* Fm-3m Ir(110) on P63mc AlN(11-20): r2SCAN+rVV10 (remark: this method failed a lab check: work of separation) interface separation energy 2.83 J/m^2